{"formula": "Li₂GaBS₄", "sg": "I-4, no. 82", "xc": "HSE06", "formation energy [eV per atom]": -1.01}
{"formula": "Ag₇MnTiV₇O₈F₃₂", "sg": "P1, no. 1", "xc": "HSE06", "calculated band gap [eV]": 2.49}
{"formula": "chalcopyrite MgSiP₂", "xc": "HSE06", "calculated least direct gap [eV]": 1.99, "density [g/cm³]": 2.28, "energy above competing phases [meV/atom]": -68, "experiment": "band gap 2.03 eV (chalcopyrite, 298 K, pseudodirect, E perpendicular to c, photoconductivity), density 2.296 g/cm³ (chalcopyrite, X-ray)"}
{"formula": "Sc₃Se₄ (111) surface", "sg": "Cmmm, no. 65", "xc": "r²SCAN", "work function [eV]": 4.02}
{"formula": "Cu₂C₃Se₂", "sg": "P2₁/m, no. 11", "xc": "r²SCAN", "formation energy [eV per atom]": -0.03}
{"formula": "ordered NaAgGa₀.₂₅Al₁.₇₅O₄", "sg": "P1, no. 1", "xc": "HSE06", "calculated band gap [eV]": 3.17}
{"formula": "NaSc6OsBr12", "sg": "R-3", "xc": "r²SCAN", "shear modulus [GPa]": 16, "Young's modulus [GPa]": 38}
{"formula": "Ni₂₃OsO₂₄", "sg": "P-3m1, no. 164", "xc": "r2SCAN+U", "bulk modulus [GPa]": 214}